First-principles data

[r2SCAN+rVV10] diindium triselenide (In2Se3) (I41md, No. 109): hole mass (in the ab plane) = 0.85 m_e, hole mass (along c) = 2.8 m_e
[r2SCAN] Fe2Pt (Pnma, No. 62): nearest neighbours (Fe–Fe) = 2.52 Å, nearest neighbours (Fe–Pt) = 2.62 Å
[r2SCAN] Mn3AlC (Pm-3m): interband ε2 (3 eV) = 13, interband ε2 (5 eV) = 9.3
[r2SCAN] Cs2Rb2IrO4 (C2/m, No. 12): energy of formation = -1.3 eV per atom
[r2SCAN] Pb2RuF8 (C2/m): energy above hull = 0.0 meV/atom, cohesive energy = 4.06 eV/atom, density = 6.21 g/cm³, formation energy with spin-orbit coupling = -2.268 eV/atom
[r2SCAN] Ba2Sr3Al5Sn (P-6m2): states at the Fermi level = 0.24 per eV per atom
[r2SCAN] Rh2ZrGe (Cmcm, No. 63): nearest neighbours (Rh–Ge) = 2.51 Å, nearest neighbours (Rh–Zr) = 2.85 Å
[HSE06] C10H17BN4O5 (P21): calculated band gap = 4.7 eV
[r2SCAN] La3Rh8Bi (R3m, No. 160): resistivity times mean free path along worst axis = 22.7 ×10⁻¹⁶ Ω m²
[r2SCAN] HfPd4Al3 (R-3m, No. 166) (remark: metallic, and in good metals electrons carry most of the heat): bulk over shear modulus = 4.53, longitudinal sound speed = 4.83 km/s, transverse sound speed = 1.99 km/s, mean sound speed = 2.26 km/s, Debye temperature = 271 K, minimum lattice thermal conductivity = 0.80 W/(m K)
[r2SCAN] Zr3Ga4 (Cmcm, No. 63): colour CIELAB (L*) = 75, colour CIELAB (a*) = 1, colour CIELAB (b*) = 3, colour CIELAB (C*) = 4
[r2SCAN] La2GaAl5 (Amm2): elastic constant (C44) = 27.3 GPa, elastic constant (C55) = 68.1 GPa, elastic constant (C66) = 60.0 GPa
[r2SCAN shifted to the HSE06 gap] Na5BiO5 (C2/m, No. 12): calculated onset above band gap = 0.48 eV, onset of direct absorption at 10 per μm = 3.26 eV, direct absorption at 589 nm = 0.00 per μm, efficiency of an ideal solar cell 0.5 μm thick by direct absorption = 4.6 %
[r2SCAN] Zr6ZnSn (Pm-3): energy of formation = -0.3 eV per atom
[r2SCAN] Ac2PH2I (P-3m1, No. 164): distance to the next valence band = 0.40 eV
[r2SCAN shifted to the HSE06 gap] huntite-type YSc3(BO3)4: refractive index at 589 nm (across c) = 1.82, refractive index at 589 nm (along c) = 1.77
[r2SCAN] SrRh2Bi2 (P21/m, No. 11): interband ε2 (0.5 eV) = 65, interband ε2 (0.75 eV) = 48, interband ε2 (1 eV) = 33, interband ε2 (1.25 eV) = 25, interband ε2 (1.5 eV) = 16, interband ε2 (2 eV) = 12
[r2SCAN shifted to the HSE06 gap] Cs3SbF6 (R3, No. 146): refractive index at long wavelengths = 1.57, electronic permittivity = 2.46, refractive index at 589 nm = 1.59, birefringence at long wavelengths = 0.018, birefringence at 589 nm = 0.020, Abbe number = 44
[r2SCAN+rVV10] KHgF (P4/nmm): electrons per atom (filled shells, K 3p) = 6.0, band centre from the valence band top (filled shells, K 3p) = -11.94 eV, electrons per atom (filled shells, Hg 5d) = 10, band centre from the valence band top (filled shells, Hg 5d) = -5.73 eV, electrons per atom (filled shells, F 2p) = 5.8, band centre from the valence band top (filled shells, F 2p) = -2.58 eV
[r2SCAN] Sc3Ni3Si (C2/m): electrons per atom (filled shells, Sc 3d) = 1.9, band centre from the Fermi level (filled shells, Sc 3d) = -1.94 eV, electrons per atom (filled shells, Ni 3d) = 8.9, band centre from the Fermi level (filled shells, Ni 3d) = -2.16 eV, electrons per atom (filled shells, Si 3p) = 3.3, band centre from the Fermi level (filled shells, Si 3p) = -3.51 eV
[r2SCAN] Sr2NiGe3 (Pmm2): nearest neighbours (Ni–Ge) = 2.31 Å, nearest neighbours (Ge–Ge) = 2.52 Å, nearest neighbours (Sr–Ge) = 3.26 Å, nearest neighbours (Sr–Ni) = 3.33 Å
[r2SCAN] SrRh4Si3 (P4/mmm, No. 123): wavelength (dip in reflectance) = 720 nm, reflectance (dip in reflectance) = 48 %
[r2SCAN] LaGa4Al (Cmcm): elastic constant (C11) = 90.1 GPa, elastic constant (C12) = 51.8 GPa, elastic constant (C13) = 55.7 GPa, elastic constant (C22) = 113 GPa, elastic constant (C23) = 31.4 GPa, elastic constant (C33) = 124 GPa
[r2SCAN] SrAu8Zn4 (I4/mmm, No. 139): interband ε2 (0.5 eV) = 83, interband ε2 (0.75 eV) = 74, interband ε2 (1 eV) = 57, interband ε2 (1.25 eV) = 37, interband ε2 (1.5 eV) = 25, interband ε2 (2 eV) = 14